{"compound": "Cs₂GeClBr₅", "space_group": "I4mm", "system": "substitutional Si on the Ge site, 1-in-4 replacement", "method": "PBEsol", "energy of substitution [eV]": -0.94}
{"compound": "ZrSi2", "space_group": "Cmcm", "system": "Mn substituting for Si (next to 2 Si and 6 Zr), 1 in 36", "method": "PBEsol", "energy of substitution [eV]": 1.47}
{"compound": "CaHfIr", "space_group": "P4/nmm", "system": "Nb substituting for Hf, 1 in 8", "method": "HSE06", "remark": "doubtful: it includes the strain energy of another functional's geometry", "energy of substitution [eV]": 0.68}
{"compound": "Pb8S6SeTe", "space_group": "P2/m", "system": "Li substituting for Pb (site 3 of 4), 1 in 16", "method": "HSE06", "remark": "doubtful: it includes the strain energy of another functional's geometry", "energy of substitution [eV]": -0.29}
{"compound": "In₅AlAs₂Sb₄", "space_group": "Pm", "system": "substitutional Hf on the In site (site 1 of 5), 1-in-10 replacement", "method": "HSE06", "remark": "doubtful: it includes the strain energy of another functional's geometry", "energy of substitution [eV]": 1.16}
{"compound": "HgAl2Po4", "space_group": "I-4", "system": "Br substituting for Po, 1 in 20", "method": "r²SCAN+D4", "remark": "doubtful: it includes the strain energy of another functional's geometry", "energy of substitution [eV]": -0.56}
{"compound": "Sr2Cu3ZnSn4", "space_group": "C222", "system": "Al substituting for Sn (site 1 of 3), 1 in 12", "method": "HSE06", "energy of substitution [eV]": 0.19}
{"compound": "orthorhombic SiSe₂", "system": "substitutional Re on the Si site, 1-in-16 replacement", "method": "r2SCAN", "remark": "doubtful: it includes the strain energy of another functional's geometry", "energy of substitution [eV]": 2.84}
{"compound": "TaIrSi", "space_group": "Pnma", "system": "substitutional Mn on the Ta site, 1-in-8 replacement", "method": "HSE06", "energy of substitution [eV]": 1.40}
{"compound": "Y₄AsSe₃", "space_group": "I4/mmm", "system": "substitutional S on the Se site (site 1 of 2), 1-in-12 replacement", "method": "r2SCAN", "energy of substitution [eV]": -0.38}
{"compound": "CdHgS₂", "space_group": "I4̄2d", "system": "substitutional Zn on the Cd site, 1-in-8 replacement", "method": "LDA", "remark": "doubtful: it includes the strain energy of another functional's geometry", "energy of substitution [eV]": -0.35}
{"compound": "Ti₃MoRh₂", "space_group": "P3̄m1", "system": "substitutional Ag on the Rh site (next to 8 Ti), 1-in-12 replacement", "method": "PBEsol", "energy of substitution [eV]": 2.34}
{"compound": "HfS₂Cl₂", "system": "substitutional Te on the Cl site in a sheet, 1-in-12 replacement", "method": "HSE06", "energy of substitution [eV]": 2.75}
{"compound": "Hf₄ZnGeC₂", "space_group": "P6̄m2", "system": "substitutional Sc on the Hf site (site 2 of 2), 1-in-16 replacement", "method": "PBEsol", "energy of substitution [eV]": 0.31}
{"compound": "Ti₂ZnN", "space_group": "P6₃/mmc", "system": "substitutional C on the N site, 1-in-8 replacement", "method": "SOGGA", "remark": "doubtful: it includes the strain energy of another functional's geometry", "energy of substitution [eV]": 2.16}
{"compound": "Ti₂WMoSe₈", "space_group": "Imm2", "system": "substitutional Sb on the Se site (site 3 of 4), 1-in-16 replacement", "method": "TM", "remark": "doubtful: it includes the strain energy of another functional's geometry", "energy of substitution [eV]": 1.70}
{"compound": "RhNiCu₆", "space_group": "P4/mmm", "system": "substitutional Ag on the Cu site (next to 8 Cu and 4 Rh), 1-in-24 replacement", "method": "PBEsol", "energy of substitution [eV]": 0.65}
{"compound": "Mg₂SiO₄", "space_group": "P3̄m1", "system": "substitutional Bi on the Mg site (site 2 of 2), 1-in-12 replacement", "method": "r²SCAN+rVV10", "energy of substitution [eV]": 8.23}
{"compound": "Ba₃AlSb₂O₉", "space_group": "P3̄m1", "system": "substitutional S on the O site (next to 2 Sb), 1-in-18 replacement", "method": "HSE06", "energy of substitution [eV]": 3.71}
{"compound": "Cu₂CdSiS₂Se₂", "space_group": "C2", "system": "substitutional Ga on the Cd site, 1-in-4 replacement", "method": "PBEsol+D3", "remark": "doubtful: it includes the strain energy of another functional's geometry", "energy of substitution [eV]": 0.61}
{"compound": "KAsSe₂", "space_group": "Cc", "system": "substitutional Cl on the Se site (site 2 of 4), 1-in-16 replacement", "method": "AM05", "remark": "doubtful: it includes the strain energy of another functional's geometry", "energy of substitution [eV]": -0.14}
{"compound": "chalcopyrite CdSnAs₂", "system": "substitutional S on the As site, 1-in-20 replacement", "method": "HSE06", "remark": "doubtful: it includes the strain energy of another functional's geometry", "energy of substitution [eV]": 0.08}
{"compound": "InGa₂As₂Sb", "space_group": "I4̄m2", "system": "substitutional Mg on the Ga site, 1-in-10 replacement", "method": "r2SCAN", "remark": "doubtful", "energy of substitution [eV]": 0.06}
{"compound": "Ba₄As₂ClI", "space_group": "P2/m", "system": "substitutional S on the Cl site, 1-in-4 replacement", "method": "r2SCAN", "energy of substitution [eV]": 1.45}
{"compound": "Pb4Sn3S6Se", "space_group": "Cm", "system": "Cd substituting for Pb (site 1 of 4), 1 in 12", "method": "rev-vdW-DF2", "remark": "doubtful: it includes the strain energy of another functional's geometry", "energy of substitution [eV]": 0.27}
{"compound": "Cr2Co", "space_group": "I4/mmm", "system": "Rh substituting for Co, 1 in 9", "method": "PET-OMat-S (machine-learned potential)", "energy of substitution [eV]": 0.15}
{"compound": "La₅Co₂Sn", "space_group": "Fmmm", "system": "substitutional Mn on the Co site, 1-in-8 replacement", "method": "r2SCAN", "remark": "doubtful: it includes the strain energy of another functional's geometry", "energy of substitution [eV]": 0.16}
{"compound": "Zr3Ta4C7", "space_group": "C2/m", "system": "Sc substituting for Zr (site 1 of 2), 1 in 9", "method": "r2SCAN", "energy of substitution [eV]": -0.08}
{"compound": "Ti₂WCuAl₈", "space_group": "Amm2", "system": "substitutional Ga on the Al site (next to 8 Al, 1 Cu, 2 Ti and 1 W), 1-in-24 replacement", "method": "r²SCAN+rVV10", "remark": "doubtful: it includes the strain energy of another functional's geometry", "energy of substitution [eV]": 0.08}
{"compound": "ZrTi2VN4", "space_group": "R-3m", "system": "C substituting for N (next to 3 Ti and 3 Zr), 1 in 16", "method": "HSE06", "energy of substitution [eV]": 1.19}
{"compound": "4H-SiC", "space_group": "P63mc", "system": "Re substituting for Si (site 1 of 2), 1 in 16", "method": "PET-OMat-S (machine-learned potential)", "energy of substitution [eV]": 4.38}
{"compound": "Ta₂CSb₂", "space_group": "R3̄m", "system": "substitutional Zr on the Ta site, 1-in-14 replacement", "method": "r²SCAN+D3(BJ)", "energy of substitution [eV]": -0.95}